Formula & Symmetry & System & Functional & Remark & Specific surface energy [J/m^2] \\
\hline
H3Mg46N31 (1-10) surface & P1 & - & r²SCAN & may be polar & 1.4 \\
InAl4N5 & P21 & (102) surface & r²SCAN & - & 2.1 \\
inverse spinel Al2NiO4 (110) surface & P4122 & - & r2SCAN+U & - & 1.5 \\
Fe4Si2Zr (211) surface & Pnnm & - & r²SCAN & - & 2.1 \\
Al3C3La (10-10) surface & P63/mmc & - & r2SCAN+rVV10 & - & 1.6 \\
BaSb2Sn (100) surface & I4/mcm & - & r2SCAN+rVV10 & - & 0.6 \\
BaCo2F12Fe2Pb (010) surface & Cc & - & r²SCAN & - & 0.6 \\
MgNi8In3N2 & P2/m & (100) surface, no spin & r²SCAN & - & 1.3 \\
Mg6O36TcV11 (010) surface & Cm & - & r²SCAN & - & 0.8 \\
C4NTi4W (10-10) surface & P63/mmc & - & r²SCAN & - & 2.8 \\
B8HfHo2Sc (10-13) surface & P6/mmm & - & r²SCAN & - & 2.6 \\
La8N16SrZr7 (31-2) surface & P1 & - & r²SCAN & - & 0.9 \\
CuKS (100) surface & Pnma & - & r²SCAN & - & 0.2 \\
FeLa2O4 (101) surface & I4/mmm & - & r²SCAN & - & 1.0 \\
S2Th (0001) surface & P63/mmc & - & r2SCAN+rVV10 & - & 0.1 \\
Hf5Sb3 (10-10) surface & P63/mcm & - & r²SCAN & - & 1.1 \\
Bi6O12Ru (10-1) surface & P-1 & - & r²SCAN & - & 0.3 \\
Cu3Li (20-21) surface & P63/mmc & - & r²SCAN & - & 1.3 \\
OTi2W (001) surface & P4/nmm & - & r²SCAN & - & 2.2 \\
ordered CdSn0.5Ge0.5N2 (110) surface & Pc & - & r2SCAN+rVV10 & may be polar & 1.7 \\
Hf2Lu2O7 (010) surface & Cm & - & r²SCAN & - & 1.5 \\
ordered Ba1.5Sr0.5Ge (10-12) surface & P-62m & - & r²SCAN & - & 0.6 \\
B2NaS4Sr (112) surface & I4/mcm & - & r²SCAN & - & 0.0 \\
Pt2ZrAl & P63/mmc & (10-13) surface & GGA-PBEsol & - & 2.0 \\
Ba2ZnWO6 & Fm-3m & (111) surface, another cut & r²SCAN & may be polar & 1.5 \\
MgHf3N & P-3m1 & (0001) surface & r²SCAN & - & 0.8 \\
CN2Sn (10-11) surface & R-3m & - & r2SCAN+rVV10 & perhaps lowered by a distortion & 0.0 \\
AlGe2NaP4 (010) surface & Pc & - & r²SCAN & - & 0.4 \\
AlBiO6PbTi (11-20) surface & R3m & - & r²SCAN & may be polar & 2.5 \\
S2Se6TlV4 (001) surface & Cm & - & r²SCAN & - & 0.1 \\
ScGaO3 & P63/mmc & (0001) surface & r²SCAN & - & 1.4 \\
cubic MnO3Sr (100) surface & - & - & r²SCAN & may be polar & 1.3 \\